{"formula": "Ti2Pd2Au2InAl", "sg": "P-4m2, no. 115", "xc": "PET-OMat-S (machine-learned potential)", "Hill-averaged shear modulus G_H [GPa]": 31.37, "isotropic Young's modulus in the Voigt–Reuss–Hill (VRH) scheme [GPa]": 87.27, "elastic modulus C11 [GPa]": 197.2, "elastic modulus C12 [GPa]": 76.02, "elastic modulus C13 [GPa]": 126.5, "elastic modulus C33 [GPa]": 147.3}
{"formula": "gamma′-TaCo3", "case": "(001)-plane biaxial strain: +1.5%, cell clamped out of plane", "xc": "PET-MAD-S 1.6 (machine-learned potential)", "softest optical mode frequency at q = 0 (negative if unstable) [cm⁻¹]": 167.0}
{"formula": "BaCu2TiS3Se", "sg": "P1, no. 1", "xc": "PBEsol", "softest optical mode frequency at q = 0 (negative if unstable) [cm⁻¹]": 44.18}
{"formula": "Nb2Mo2CN3", "sg": "Pm, no. 6", "xc": "HSE06", "density of states within about 0.2 eV of the Fermi energy [states/eV per atom]": 0.176}
{"formula": "Rh2Co3Ni", "sg": "C2/m", "case": "+2% uniaxial strain along [001]", "xc": "AM05", "magnetic moment [μ_B/atom]": 1.14}
{"formula": "Sc3CoPt2", "sg": "P4/mmm, no. 123", "xc": "BLYP", "magnetic moment [μ_B/atom]": 0.11}
{"formula": "Sr2BiTaO6", "sg": "R-3, no. 148", "xc": "r2SCAN+D3(BJ)-ATM", "volume [Å3/atom]": 14.7}
{"formula": "PbSTe", "sg": "P63mc, no. 186", "xc": "rVV10", "volume [Å3/atom]": 29.1}
{"formula": "Sc3Ni2Zn", "sg": "P4/mmm", "case": "+2.4% biaxial strain in the (100) plane, other dimensions held", "xc": "WC", "density of states within about 0.2 eV of the Fermi energy [states/eV per atom]": 0.712}
{"formula": "K2NaTaO8", "sg": "I-42m, no. 121", "xc": "AM05", "theoretical band gap [eV]": 2.85}
{"formula": "VNi", "sg": "Cmmm, no. 65", "xc": "WC", "enthalpy of formation [eV atom⁻¹]": -0.14}
{"formula": "La2RhGe", "sg": "Amm2", "xc": "HSE06", "remark": "without LO-TO splitting", "top zone-centre optical mode [cm⁻¹]": 174}
{"formula": "MgZn5S4Te2", "sg": "Cm, no. 8", "xc": "PET-MAD-S 1.6 (machine-learned potential)", "softest optical mode frequency at q = 0 (negative if unstable) [cm⁻¹]": 48.82}
{"formula": "HfV2B6", "sg": "P6/mmm, no. 191", "xc": "r²SCAN", "resistivity ρ at 300 K [μΩ-cm]": 11.3}
{"formula": "indium(III) antimonide", "case": "P = 1 GPa", "xc": "PBEsol", "mean phonon thermal conductivity κ_ph at a temperature of 300 K [W/m-K]": 13.98, "mean phonon thermal conductivity κ_ph at room temperature, excluding phonon-isotope scattering [W/m-K]": 14.07, "measured": "InSb (F-43m) at ambient pressure: thermal conductivity = 0.17 W/(cm K) (273 K)"}
{"formula": "Ca2Mg2PAsI2", "sg": "P2/m, no. 10", "xc": "r²SCAN", "enthalpy of formation [eV atom⁻¹]": -1.33}